crystal & space group & case & functional & remark & result \\
\hline
Li$_{2}$SnS$_{3}$ & Cc, monoclinic & - & r2SCAN & - & lattice thermal conductivity along a at 300 K by the Boltzmann equation in r2SCAN 5.50 W/(m K); lattice thermal conductivity along b at 300 K by the Boltzmann equation in r2SCAN 4.98 W/(m K); lattice thermal conductivity along c at 300 K by the Boltzmann equation in r2SCAN 8.08 W/(m K); free path beyond which half of the heat is carried at 300 K by the Boltzmann equation in r2SCAN 84.7 nm; mean lattice thermal conductivity with one isotope of each element at 300 K by the Boltzmann equation in r2SCAN 6.02 W/(m K); share of the heat-carrying phonons' scattering that is by four-phonon collisions at 300 K by the Boltzmann equation in r2SCAN 12.4 % \\
AcAgOS & P4/nmm & - & r2SCAN & - & density 7.91 g/cm³; energy above competing phases -38 meV/atom; cohesive energy 5.27 eV/atom \\
Gd$_{3}$Sc$_{5}$O$_{12}$ & Ia$\bar{3}$d, cubic & - & Boltzmann equation in r2SCAN & - & mean width of the phonons, as a share of their frequency, at 300 K by the Boltzmann equation in r2SCAN 3.79 % \\
LiInSi$_{2}$O$_{6}$ pyroxene & - & - & r2SCAN & - & largest acousto-optic figure of merit for longitudinal sound 0.39 10⁻¹⁵ s³/kg; largest Brillouin figure n⁷p²/ρv 24.1 10⁻⁹ m² s/kg; change of the mean refractive index with pressure 1.01 10⁻³ per GPa; largest stress-optic coefficient 4.92 per TPa \\
Ni12Ga3Sn & Im-3m & - & r2SCAN & - & net magnetic moment 0.20 μB/atom \\
orthorhombic GeS & Pnma & (100) surface & r2SCAN+rVV10 & - & surface energy 0.25 J/m2 \\
C40 TaGe$_{2}$ & - & compare: mixture & LDA against the same mixture relaxed again & - & energy in LDA above the mixture of its competing phases -89 meV per atom \\
Tl$_{4}$Si$_{5}$O$_{12}$ & C2/c, monoclinic & - & r2SCAN & - & net magnetic moment 0.00 μB/atom \\
Ca$_{2}$Pt$_{8}$Si & Amm2, orthorhombic & - & r2SCAN & - & formation energy -0.78 eV/atom \\
BiZrO$_{4}$ & P$\bar{1}$, triclinic & - & r2SCANh & - & static dielectric constant 28.4 \\
ScHf$_{2}$NbCo$_{8}$(01$\bar{1}$8) surface & R3m, rhombohedral & spin polarization neglected & PBEsol & - & surface energy 2.73 J/m2 \\
Ag$_{4}$(SeO$_{4}$)Te(210) surface & P2$_{1}$3, cubic & - & r2SCAN & - & surface energy 0.44 J/m2 \\
Sc2TeO6 & P321 & wavelength: 248, thickness: 2000, diameter: 50, bias: 3, gap: HSE06, bands: semilocal & AMSET (on r2SCAN's bands) & - & mobility of electrons in the photodiode 40.5 cm²/(V s); mobility of holes in the photodiode 2.8 cm²/(V s) \\
Cu$_{2}$PSe$_{3}$ & Imm2, orthorhombic & - & r2SCAN, with independent particles & - & film's extinction coefficient k at 365 nm 1.75; film's refractive index n at 365 nm 2.99 \\
huntite-type LaFe$_{3}$(BO$_{3}$)$_{4}$ & - & - & r2SCAN+U & without scattering by spins & lattice thermal conductivity along a at 300 K by the Boltzmann equation in r2SCAN+U 4.11 W/(m K); lattice thermal conductivity along b at 300 K by the Boltzmann equation in r2SCAN+U 4.11 W/(m K); lattice thermal conductivity along c at 300 K by the Boltzmann equation in r2SCAN+U 4.06 W/(m K); lattice thermal conductivity in its best direction at 300 K by the Boltzmann equation in r2SCAN+U 4.11 W/(m K); mean lattice thermal conductivity with one isotope of each element at 300 K by the Boltzmann equation in r2SCAN+U 4.13 W/(m K) \\
Mg2Zn3SeS4 & I-4m2 & - & r2SCAN+rVV10 & - & formation energy -1.18 eV/atom \\